Calculated properties

PET-MAD-S 1.6 (machine-learned potential) gives Bi2Pb7 [P-31m] (remark: without LO-TO splitting) a maximum zone-center phonon frequency (no LO-TO splitting) of 68 cm^-1.